Simulation summary

TiNiCu (Pnma); r²SCAN; shortest Cu–Cu bond length 2.48 Å; minimum Ti–Ni interatomic distance 2.50 Å
BaNi(CO3)2 (R-3); r2SCAN+U; minimum C–O interatomic distance 1.29 Å; minimum Ni–O interatomic distance 2.06 Å; minimum Ba–O interatomic distance 2.72 Å